Calculated properties

[DFT (r2SCAN)] CaTmCuSe₂S (space group Cmcm, #63): d_NN(Cu–S) = 2.36 Å, d_NN(Cu–Se) = 2.44 Å, d_NN(Tm–S) = 2.74 Å, d_NN(Ca–S) = 2.88 Å
[DFT (r2SCAN)] La-Ag-Al compound La₄AgAl₃ (space group P4/mmm, #123): d_NN(La–Al) = 3.25 Å, d_NN(La–Ag) = 3.34 Å
[DFT (r2SCAN)] Nb₄CTe₅ (space group C2/m, #12): d_NN(Nb–C) = 2.11 Å, d_NN(Nb–Te) = 2.77 Å
[r2SCAN+rVV10] rubidium cerium plutonium sulfide (Rb₂CePuS₄) (space group P2/m, #10): d_NN(Pu–S) = 2.83 Å, d_NN(Ce–S) = 2.87 Å, d_NN(Rb–S) = 3.32 Å
[r2SCAN+rVV10] Cs5AsP4S12 (space group P42/m): d_NN(P–S) = 1.97 Å, d_NN(As–S) = 2.57 Å, d_NN(Cs–S) = 3.54 Å
[r2SCAN+rVV10] RbAgZrTe₂S (space group P2₁/m, #11): d_NN(Zr–S) = 2.60 Å, d_NN(Ag–Te) = 2.75 Å, d_NN(Rb–S) = 3.42 Å
[DFT (r2SCAN)] TaVFe2Sb2 (space group Pm): d_NN(Fe–Sb) = 2.48 Å, d_NN(V–Fe) = 2.49 Å, d_NN(Ta–Fe) = 2.54 Å
[r2SCAN+rVV10] calcium magnesium tin chloride (CaMgSnCl₆) (space group P3̄1c, #163): d_NN(Mg–Cl) = 2.51 Å, d_NN(Ca–Cl) = 2.71 Å, d_NN(Sn–Cl) = 2.85 Å
[DFT (r2SCAN)] Sb₃O₄F (space group P2/c, #13): d_NN(Sb–O) = 1.96 Å, d_NN(Sb–F) = 2.34 Å
[r2SCAN+rVV10] YPoBr (space group Pmmn, #59): d_NN(Y–Br) = 2.82 Å, d_NN(Y–Po) = 3.12 Å
[DFT (r2SCAN)] rubidium niobium fluoride (Rb₃NbF₈) (space group P6₃mc, #186): d_NN(Nb–F) = 1.95 Å, d_NN(Rb–F) = 2.79 Å
[DFT (r2SCAN)] ScAu2Ga (space group P63/mmc): d_NN(Au–Ga) = 2.67 Å, d_NN(Sc–Au) = 2.91 Å
[r2SCAN+U] Cr₂Ge₂O₇ (space group C2/m, #12): d_NN(Ge–O) = 1.69 Å, d_NN(Cr–O) = 2.00 Å
[r2SCAN+U] sodium copper vanadium fluoride (Na₂CuVF₇) (space group Pnma, #62): d_NN(Cu–F) = 1.91 Å, d_NN(V–F) = 1.92 Å, d_NN(Na–F) = 2.21 Å
[DFT (r2SCAN)] zirconium chromium silicide (ZrCrSi₂) (space group Immm, #71): nearest-neighbour Si–Si distance = 2.37 Å, d_NN(Cr–Si) = 2.39 Å, d_NN(Zr–Si) = 2.77 Å
[r2SCAN+rVV10] rubidium scandium telluride (RbSc₅Te₈) (space group C2/m, #12): d_NN(Sc–Te) = 2.86 Å, d_NN(Rb–Te) = 3.87 Å